Si<sub>2</sub>VZr<sub>2</sub> [P4/mbm] by MS-PBEl => atomic volume 17 A^3/atom
AlCu<sub>2</sub>Ga<sub>3</sub>O<sub>8</sub> [R-3m] by r2SCAN (remark: doubtful: the cells may differ in a second way, such as a distortion that only some of them made, so their differences needn't come from the stated change) => atomic volume 10 A^3/atom
BiS<sub>2</sub>Sc [C2/c], [010] axis strained uniaxially by -1.6% by MACE-MPA-0 (machine-learned potential) => frequency of the lowest Γ-point optical mode (negative values denote imaginary frequencies) 37.50 cm⁻¹
N<sub>2</sub>OTi<sub>2</sub> [I4/mmm], with the lattice vectors of Zr<sub>2</sub>N<sub>2</sub>O by r2SCAN (remark: without LO-TO splitting) => highest phonon wavenumber at q = 0 (without LO–TO splitting) 480 cm⁻¹
YPd2ZnGa2 [P-3m1] by HSE06 (remark: doubtful: it includes the strain energy of another functional's geometry) => E<sub>form</sub> -0.8 eV atom⁻¹
AgF<sub>3</sub>K<sub>2</sub> [Immm] by PET-MAD-S 1.6 (machine-learned potential) => frequency of the lowest Γ-point optical mode (negative values denote imaginary frequencies) 63.54 cm⁻¹
K3AgO2 [Ibam] by optB88-vdW => computed direct gap E<sub>g</sub>,dir 1.792 eV
Al<sub>4</sub>As<sub>2</sub>InSb<sub>3</sub> [I-4m2] by r2SCAN => E<sub>form</sub> -0.3 eV atom⁻¹
Cl<sub>2</sub>I<sub>2</sub>PbSr [P-1] by rVV10 => effective mass of electrons 0.81 m_0
Ba<sub>2</sub>H<sub>6</sub>Zn [P-3m1] by r2SCAN (remark: without LO-TO splitting) => highest phonon wavenumber at q = 0 (without LO–TO splitting) 1226 cm⁻¹
MgGa2SiN4 [I-42m] by PBEsol (remark: without LO-TO splitting) => highest phonon wavenumber at q = 0 (without LO–TO splitting) 794 cm⁻¹
Cd₆Te₄SSe [Cm] by optB88-vdW (remark: doubtful: it includes the strain energy of another functional's geometry) => energy of mixing ΔE<sub>mix</sub> (reference states: Cd<sub>6</sub>S<sub>5</sub>Se and Cd<sub>6</sub>Te<sub>5</sub>Se, both in space group P31m) 5.330 meV atom⁻¹
AgCuTi<sub>8</sub>Zn<sub>2</sub> [I4/mmm] by PET-OMat-S (machine-learned potential) => G<sub>Hill</sub> 46.97 GPa, polycrystalline Young's modulus (Hill) 122.8 GPa, highest Γ-point phonon frequency of the simulation cell 278.9 cm⁻¹, energy of mixing ΔE<sub>mix</sub> (reference states: Ti<sub>4</sub>AgZn and Ti<sub>4</sub>CuZn, both in space group P4/mmm) 12.20 meV atom⁻¹, polycrystalline Poisson's ratio ν (Hill average) 0.307, polycrystalline longitudinal elastic wave velocity v<sub>l</sub> 5.397 km s⁻¹
AgHg2ScSe3S [Cm] by r2SCAN+rVV10 => computed direct gap E<sub>g</sub>,dir 1.131 eV
Ni<sub>7</sub>Pt [Fm-3m] by PET-OMat-S (machine-learned potential) => frequency of the lowest Γ-point optical mode (negative values denote imaginary frequencies) 109.5 cm⁻¹
GeSSc<sub>4</sub>Te<sub>6</sub> [P-3m1] by rVV10 => frequency of the lowest Γ-point optical mode (negative values denote imaginary frequencies) 17.73 cm⁻¹